Computed values

When η-manganese(II) nitride is calculated with DFT-r2SCAN, the rigidity modulus is 93 GPa and the modulus of elasticity is 229 GPa.